DFT results

LDA predicts that CdHg3Zn2Se6 (Cm) (remark: doubtful: it includes the strain energy of another functional's geometry) has a mixing energy relative to Hg2ZnSe3 and Cd2ZnSe3 in the P3m1 structure of 0.963 meV/atom.

Hartree-Fock gives CdHgZnSe3 (Cm) a mixing energy relative to Hg2ZnSe3 and Cd2ZnSe3 in the P3m1 structure of 0.097 meV/atom.